Simulation summary

| crystal | symmetry | theory | formation energy from the elements [eV per atom] |
|---|---|---|---|
| Mn2Rh | I4/mmm | r²SCAN+rVV10 | -0.40 |